Calculated properties

3C-SiC in #216 was studied in DFT-LDA, where its theoretical band gap equals 1.31 eV. In the lab, it shows a band gap of 2.36 eV (3C, 300 K).